Computed values

DFT (PBEsol) gives a single Cu adatom on Pt(111) with a quarter monolayer of N (remark: the same calculation in r2SCAN+rVV10 missed its lab check on metal adatoms; the added element's arrangement is assumed) an adsorption energy from the free atom (negative if bound) of -3.219 eV. r²SCAN+rVV10 gives a single chromium atom on the (110) face of copper (remark: this method missed its lab check on metal adatoms) an adsorption energy from the free atom (negative if bound) of -2.763 eV. r²SCAN+rVV10 gives a single Pd adatom on Mo(211) (remark: this method missed its lab check on metal adatoms; the slab's magnetism may be an artefact) an adsorption energy from the free atom (negative if bound) of -5.119 eV. RPBE gives a single Al atom adsorbed on the Ta(110) surface at a biaxial tensile strain of 1.5% (remark: the same calculation in r2SCAN+rVV10 missed its lab check on metal adatoms) an adsorption energy from the free atom (negative if bound) of -3.371 eV. DFT (PBEsol) gives a single platinum atom on the (111) face of rhodium (remark: the same calculation in r2SCAN+rVV10 missed its lab check on metal adatoms) an adsorption energy from the free atom (negative if bound) of -5.228 eV. DFT (PBEsol) gives a lone Re adatom on the H-terminated diamond(111) surface, one H per top-layer C atom (remark: the same calculation in r2SCAN+rVV10 missed its lab check on metal adatoms; the adatom is metastable, as it's lower once it enters or rearranges the surface; it has partly or wholly broken a bond of the surface) an adsorption energy from the free atom (negative if bound) of -0.870 eV.